DFT results

| formula | symmetry | functional | cell volume per atom [Å³/atom] |
|---|---|---|---|
| Pb2HfZrO6 | Fm-3m, no. 225 | PBE | 14.6 |
| BeCd3O4 | I-42m | WC | 13.2 |